Computed values

compound & system & functional & remark & log10 of the pre-exponential factor for the reaction from the adsorbed state in s⁻¹ at 250 °C & log k (base 10, k in s⁻¹) for the surface reaction from the adsorbed state at 250 °C \\
\hline
bare Ru(10-10) slab & reaction BuSH → C4H9S* + H* (by C-H scission; BuSH = butanethiol), 0.92 nm² supercell, gas pressure 10 Pa & transition-state theory on r²SCAN+rVV10 & this method missed its lab check on sticking probabilities; its electronic state is in doubt; r2SCAN+rVV10's magnetism here may be an artefact; with estimated vibrations & 12.8 & 7.4 \\
bare W(110) slab & reaction [C5H14NSi]* + SiH2(NEt2)2 → NEt2* + [C5H14NSi]SiH2(NEt2)* (SiH2(NEt2)2 = bis(diethylamino)silane) at a full inhibitor layer of (dimethylamino)trimethylsilane (bound by SiMe3(NMe2) → SiC5H14N* + ½ H2; 2.0 per nm²), 1.48 nm² supercell, gas pressure 10 Pa & transition-state theory on r²SCAN+rVV10 & not checked against measurements; from a constrained structure, not a true saddle; with estimated vibrations & 11.3 & -27.2 \\